Calculated properties

- tetragonal Bi₂CaNa (space group P4/mmm, no. 123): r²SCAN average energy of a set of vacancies 0.72 eV
- cubic Tc₂WSi (space group Fm3̄m, no. 225): r²SCAN average energy of a set of vacancies 1.87 eV
- Hf2MnAl3 (space group R-3m): r²SCAN average energy of a set of vacancies 2.22 eV
- La3Y2Mg3 (space group Immm): r²SCAN average energy of a set of vacancies 1.36 eV
- AgAl5 (space group P-3m1): r²SCAN average energy of a set of vacancies 0.65 eV
- Mn4FeGe (space group Cmmm): r²SCAN average energy of a set of vacancies 1.06 eV
- skutterudite Ru₄LaSb₁₂: r²SCAN average energy of a set of vacancies 2.21 eV
- tetragonal Ti₂CN (space group P4/mmm, no. 123): r²SCAN average energy of a set of vacancies 1.95 eV
- tetragonal CuGdSb₂ (space group P4/nmm, no. 129): r²SCAN average energy of a set of vacancies 0.69 eV
- tetragonal GaTaRh₂ (space group I4/mmm, no. 139): r²SCAN average energy of a set of vacancies 1.36 eV
- tetragonal Al₄Ta₂Sc (space group I4/mmm, no. 139): r²SCAN average energy of a set of vacancies 2.64 eV
- C15 Ni₂Lu: r²SCAN average energy of a set of vacancies 1.41 eV
- TiV3 (space group Immm): r²SCAN average energy of a set of vacancies 2.23 eV
- orthorhombic Cd₅Dy (space group Cmmm, no. 65): r²SCAN average energy of a set of vacancies 0.80 eV
- CaRh3 (space group C2/m): r²SCAN average energy of a set of vacancies 1.42 eV
- cubic Fe₁₁Si₅ (space group Pm3̄m, no. 221): r²SCAN average energy of a set of vacancies 0.15 eV